Simulation summary

Te substituting for S in SnPt2SSe5 (space group P3m1) (1 in 4) was studied in r2SCAN+D3(BJ), where its lattice constant a equals 3.744 Å, its lattice constant c equals 16.78 Å, its mean distance from the doped site to its 3 nearest neighbours equals 2.656 Å and its change in volume per atom equals 1.322 %. Within DFT (r2SCAN), monoclinic ScZr$_5$N$_6$ (space group C2/m) is found to have a lattice constant a of 5.597 Å, a lattice constant b of 9.707 Å and a lattice constant c of 5.592 Å.